{"compound": "VWCrN3", "space_group": "P3m1", "system": "on the lattice of TaWCrN3", "method": "r²SCAN+rVV10", "near-Fermi-level density of states (DOS, window half-width ≈ 0.2 eV) [states/eV per atom]": 0.174, "spin polarisation in the vicinity of the Fermi level [%]": 34.40, "highest spin magnetic moment among all atomic sites [μ_B]": 3.602}
{"compound": "orthorhombic TiCrN2", "space_group": "No. 74", "method": "DFT (PBEsol)", "magnetization M [Bohr magnetons per atom]": 0.54}
{"compound": "Cu4Sn2SiGeO12", "space_group": "R3", "method": "r²SCAN+rVV10", "volume per atom [Å³/atom]": 9.9}
{"compound": "Mn6InGaC2", "space_group": "P4/mmm", "method": "WC", "theoretical electronic band gap [eV]": 0.00}
{"compound": "trigonal HfSSe", "space_group": "No. 164", "method": "PBE+D3(BJ)", "isotropic shear modulus μ (Hill approximation) [GPa]": 26.84, "Young's modulus E in the Hill approximation [GPa]": 64.83, "c11 [GPa]": 126.9, "c12 [GPa]": 22.67, "c13 [GPa]": 8.80}
{"compound": "trigonal In3GaTe2Se2", "space_group": "No. 156", "system": "uniaxial strain ε = -1% along [1-100]", "method": "PBE+D3(BJ)", "volume per atom [Å³/atom]": 30.6}
{"compound": "AlInN2", "space_group": "R3m", "system": "+2% biaxial strain in the (0001) plane", "method": "PET-OMAD-S (machine-learned potential)", "total energy per atom referenced to zero strain [meV atom⁻¹]": 9.776, "half-trace of the in-plane stress tensor (compression negative) [GPa]": 5.875}
{"compound": "monoclinic In2Al5", "space_group": "No. 12", "method": "DFT (LDA)", "near-Fermi-level density of states (DOS, window half-width ≈ 0.2 eV) [states/eV per atom]": 0.396}
{"compound": "MoW2S9", "space_group": "Cmmm", "system": "at 4 GPa", "method": "DFT (PBEsol)", "longest W bond length in the first coordination shell [Å]": 2.312, "change in cell volume [%]": -4.878}
{"compound": "orthorhombic Ga2TeS", "space_group": "No. 69", "method": "PET-MAD-S 1.6 (machine-learned potential)", "remark": "without LO-TO splitting", "ω_max(Γ) [cm⁻¹]": 363}
{"compound": "trigonal In2GaSeS3", "space_group": "No. 156", "system": "uniaxial strain ε = +1.5% along [11-20]", "method": "rev-vdW-DF2", "near-Fermi-level density of states (DOS, window half-width ≈ 0.2 eV) [states/eV per atom]": 0.430, "total energy per atom referenced to zero strain [meV atom⁻¹]": 0.109, "uniaxial stress σ (positive in tension) [GPa]": 0.398}
{"compound": "monoclinic In3AlGaN2Sb3", "space_group": "No. 8", "method": "DFT (PBE)", "near-Fermi-level density of states (DOS, window half-width ≈ 0.2 eV) [states/eV per atom]": 0.183}
{"compound": "rhombohedral BiSb3Se3Te3", "space_group": "No. 160", "system": "under 4.5 GPa", "method": "rev-vdW-DF2", "volume per atom [Å³/atom]": 27.7}
{"compound": "trigonal WMo2O6", "space_group": "No. 156", "method": "PBE0@PBE", "theoretical minimum vertical band gap [eV]": 2.713}
{"compound": "rhombohedral Si3C", "space_group": "No. 160", "system": "uniaxial strain ε = -1% along [0001]", "method": "LDA (VWN)", "theoretical electronic band gap [eV]": 0.00}
{"compound": "GeCr2SiS6", "space_group": "R3", "method": "DFT (LDA)", "remark": "not the ground state", "volume per atom [Å³/atom]": 17.7}
{"compound": "monoclinic Pt3PdGeSi3", "space_group": "No. 6", "system": "biaxial ε∥ = +1%, (010) plane", "method": "DFT (PBEsol)", "near-Fermi-level density of states (DOS, window half-width ≈ 0.2 eV) [states/eV per atom]": 0.248, "total energy per atom referenced to zero strain [meV atom⁻¹]": 1.883, "half-trace of the in-plane stress tensor (compression negative) [GPa]": 2.141}
{"compound": "tetragonal IrO2", "space_group": "No. 136", "method": "LAK", "near-Fermi-level density of states (DOS, window half-width ≈ 0.2 eV) [states/eV per atom]": 0.514}
{"compound": "Co3Au3Al2", "space_group": "Fmmm", "method": "DFT (PBEsol)", "magnetization M [Bohr magnetons per atom]": 0.32}
{"compound": "orthorhombic ZrTiMo2Si4", "space_group": "No. 25", "system": "uniaxial strain ε = -1% along [001]", "method": "DFT (PBEsol)", "near-Fermi-level density of states (DOS, window half-width ≈ 0.2 eV) [states/eV per atom]": 0.590}
{"compound": "rhombohedral AgCu2Co2", "space_group": "No. 160", "method": "DFT (r2SCAN)", "remark": "doubtful: it includes the strain energy of another functional's geometry", "formation energy per atom [eV/atom]": 0.25}
{"compound": "Hf2Zr2C3P", "space_group": "R-3m", "method": "PET-MAD-S 1.6 (machine-learned potential)", "formation energy per atom [eV/atom]": -1.19}
{"compound": "orthorhombic GeSi2N4", "space_group": "No. 74", "system": "biaxial ε∥ = +0.8%, (001) plane", "method": "DFT (PBE)", "lattice parameter along the a axis [Å]": 5.668, "unit-cell parameter b [Å]": 5.688, "c-axis lattice parameter [Å]": 7.921, "ρ_calc [g cm⁻³]": 4.807, "nearest-neighbor distance averaged over all atoms [Å]": 1.844, "shortest center-to-vertex distance in the Si coordination polyhedron [Å]": 1.794}
{"compound": "NbW2Mo3C6", "space_group": "P3m1", "system": "+1.5% uniaxial strain along [11-20]", "method": "DFT (r2SCAN)", "volume per atom [Å³/atom]": 10.7}